Formula & System & Functional & Remark & Result \\
\hline
abstraction reaction Nb(CH$_{3}$)$_{3}$Cl$_{2}$ + O → Nb(CH$_{2}$)(CH$_{3}$)$_{2}$Cl$_{2}$ + OH in the gas phase & - & r2SCAN-D4//ωB97X-D3(BJ) & the same calculation in ωB97M-V missed its lab check on transition metals' reaction enthalpies; a species has a lower, rearranged form & Δ$_{r}$H(298 K) -49.1 kJ/mol \\
gas-phase protolysis WH2Cp2 + CH3SH → WH2(CH3S)Cp + CpH & - & PBE0-D3(BJ)//ωB97X-D3(BJ) & the same calculation in ωB97M-V missed its lab check on transition metals' reaction enthalpies & Δ$_{r}$H(298 K) 156.3 kJ/mol \\
SiH$_{2}$F$_{2}$ + BH$_{3}$ → SiH$_{3}$F + BH$_{2}$F (gas-phase ligand exchange) & - & r2SCAN-D4//ωB97X-D3(BJ) & not checked against measurements & Δ$_{r}$H(298 K) 1.0 kJ/mol \\
gas-phase proton-transfer reaction MoO$_{2}$BrI + HI → MoO$_{2}$I$_{2}$ + HBr & - & PW6B95-D3(BJ)//ωB97X-D3(BJ) & the same calculation in ωB97M-V missed its lab check on transition metals' reaction enthalpies & Δ$_{r}$H(298 K) 2.2 kJ/mol \\
the gas-phase protolysis NbCl5 + HBr → NbBrCl4 + HCl & - & CCSD(T)//ωB97X-D3(BJ) & the same calculation in ωB97M-V missed its lab check on transition metals' reaction enthalpies & Δ$_{r}$H(298 K) -3.9 kJ/mol \\
SiH$_{2}$I$_{2}$ + In(CH$_{3}$)$_{3}$ → SiHI$_{2}$CH$_{3}$ + InH(CH$_{3}$)$_{2}$ (gas-phase ligand exchange) & - & r2SCAN-D4//ωB97X-D3(BJ) & not checked against measurements & Δ$_{r}$H(298 K) -38.1 kJ/mol \\
gas-phase protolysis MoH2Cp2 + H2O2 → MoH(OOH)Cp2 + H2 & - & PBE0-D3(BJ)//ωB97X-D3(BJ) & the same calculation in ωB97M-V missed its lab check on transition metals' reaction enthalpies & Δ$_{r}$H(298 K) 3.3 kJ/mol \\
insertion channel of the gas-phase GeH$_{2}$ + MoCl$_{5}$ reaction leading to Mo(GeH$_{2}$Cl)Cl$_{4}$ & - & PBE0-D3(BJ)//ωB97X-D3(BJ) & the same calculation in ωB97M-V missed its lab check on transition metals' reaction enthalpies; the bond is only partly broken in the product & Δ$_{r}$H(298 K) -225.4 kJ/mol \\
the gas-phase protolysis BCl(NH2)2 + NH3 → B(NH2)3 + HCl & - & PBE0-D3(BJ)//ωB97X-D3(BJ) & - & Δ$_{r}$H(298 K) 17.7 kJ/mol \\
gas-phase reaction of V(N(CH$_{3}$)$_{2}$)4 with CH$_{3}$ to form V(CH$_{3}$NCH$_{2}$)(N(CH$_{3}$)$_{2}$)3 and CH$_{4}$ & - & ωB97M-V//ωB97X-D3(BJ) & this method missed its lab check on transition metals' reaction enthalpies; a ground state's spin is unsure & Δ$_{r}$H(298 K) -116.7 kJ/mol; reaction Gibbs free energy (T = 100 °C, p = 1 bar) -123.8 kJ/mol; reaction Gibbs free energy (T = 200 °C, p = 1 bar) -124.9 kJ/mol; reaction Gibbs free energy (T = 300 °C, p = 1 bar) -125.9 kJ/mol; reaction Gibbs free energy (T = 400 °C, p = 1 bar) -126.7 kJ/mol \\
gas-phase proton-transfer reaction Sn(CH$_{3}$)$_{3}$Cl + HCl → Sn(CH$_{3}$)$_{2}$Cl$_{2}$ + CH$_{4}$ & - & r2SCAN-D4//ωB97X-D3(BJ) & - & Δ$_{r}$H(298 K) -118.8 kJ/mol \\
gas-phase abstraction Cu(hfac)(vtms) + OH → Cu(Si(CH2)(CH3)2(CHCH2))(hfac) + H2O & hfac: hexafluoroacetylacetonate, vtms: vinyltrimethylsilane, SiC5H12 & r2SCAN-D4//ωB97X-D3(BJ) & the same calculation in ωB97M-V missed its lab check on transition metals' reaction enthalpies & Δ$_{r}$H(298 K) -65.7 kJ/mol \\
Zr(N(CH$_{3}$)$_{2}$)4(g) + HCOOH(g) → Zr(N(CH$_{3}$)$_{2}$)3(HCOO)(g) + HN(CH$_{3}$)$_{2}$(g) & - & PBE0-D3(BJ)//ωB97X-D3(BJ) & the same calculation in ωB97M-V missed its lab check on transition metals' reaction enthalpies & Δ$_{r}$H(298 K) -101.8 kJ/mol \\
the gas-phase oxidative addition Ru(PhEt) + CH4 → RuH(PhEt)(CH3) & PhEt: ethylbenzene & PBE0-D3(BJ)//ωB97X-D3(BJ) (ωB97X-V for some structures) & the same calculation in ωB97M-V missed its lab check on transition metals' reaction enthalpies & Δ$_{r}$H(298 K) -77.3 kJ/mol \\
the gas-phase abstraction RhH(PF3)4 + Cl → Rh(PF3)4 + HCl & - & PW6B95-D3(BJ)//ωB97X-D3(BJ) & the same calculation in ωB97M-V missed its lab check on transition metals' reaction enthalpies & Δ$_{r}$H(298 K) -119.7 kJ/mol \\
insertion channel of the gas-phase GeH$_{2}$ + Ta(CH$_{3}$)$_{3}$Cl$_{2}$ reaction leading to Ta(GeH$_{2}$CH$_{3}$)(CH$_{3}$)$_{2}$Cl$_{2}$ & - & PBE0-D3(BJ)//ωB97X-D3(BJ) & the same calculation in ωB97M-V missed its lab check on transition metals' reaction enthalpies & Δ$_{r}$H(298 K) -181.9 kJ/mol \\
the gas-phase insertion AlF3 + GeH2 → Al(GeH2F)F2 & - & PW6B95-D3(BJ)//ωB97X-D3(BJ) & a species has a lower isomer & Δ$_{r}$H(298 K) -64.2 kJ/mol \\
gas-phase oxidative addition WCp2 + N2H4 → W(NH2)2Cp2 & - & ωB97M-V//ωB97X-D3(BJ) & this method missed its lab check on transition metals' reaction enthalpies; strong spin-orbit coupling is left out & Δ$_{r}$H(298 K) -240.2 kJ/mol; reaction Gibbs free energy (T = 100 °C, p = 1 bar) -171.5 kJ/mol; reaction Gibbs free energy (T = 200 °C, p = 1 bar) -154.0 kJ/mol; reaction Gibbs free energy (T = 300 °C, p = 1 bar) -137.0 kJ/mol; reaction Gibbs free energy (T = 400 °C, p = 1 bar) -120.4 kJ/mol \\
gas-phase proton-transfer reaction SiH$_{2}$Cl$_{2}$ + CH$_{3}$CH$_{2}$OH → SiHCl$_{2}$OCH$_{2}$CH$_{3}$ + H$_{2}$ & - & PBE0-D3(BJ)//ωB97X-D3(BJ) & - & Δ$_{r}$H(298 K) -103.2 kJ/mol \\
gas-phase proton-transfer reaction TiCl$_{3}$F + HF → TiCl$_{2}$F$_{2}$ + HCl & - & r2SCAN-D4//ωB97X-D3(BJ) & the same calculation in ωB97M-V missed its lab check on transition metals' reaction enthalpies & Δ$_{r}$H(298 K) -28.2 kJ/mol \\
gas-phase proton-transfer reaction TiH$_{3}$I + H$_{2}$ → TiH$_{4}$ + HI & - & PBE0-D3(BJ)//ωB97X-D3(BJ) & the same calculation in ωB97M-V missed its lab check on transition metals' reaction enthalpies & Δ$_{r}$H(298 K) 186.6 kJ/mol \\
TaI$_{5}$ + CH$_{3}$CH(CH$_{3}$)OH → Ta(CH$_{3}$CH(CH$_{3}$)O)I4 + HI (protonolysis, gas phase) & - & PW6B95-D3(BJ)//ωB97X-D3(BJ) & the same calculation in ωB97M-V missed its lab check on transition metals' reaction enthalpies & Δ$_{r}$H(298 K) -52.7 kJ/mol \\
Sn(CH$_{3}$)$_{4}$ + Zn(C$_{2}$H$_{5}$)$_{2}$ → Sn(C$_{2}$H$_{5}$)(CH$_{3}$)$_{3}$ + Zn(C$_{2}$H$_{5}$)(CH$_{3}$) (gas-phase ligand exchange) & - & PBE0-D3(BJ)//ωB97X-D3(BJ) & not checked against measurements & Δ$_{r}$H(298 K) -8.1 kJ/mol \\
gas-phase abstraction Al(CH3CH(CH3)O)(CH3)2 + F → Al(CH3CH(CH3)O)(CH2)(CH3) + HF & - & r2SCAN-D4//ωB97X-D3(BJ) & - & Δ$_{r}$H(298 K) -157.9 kJ/mol \\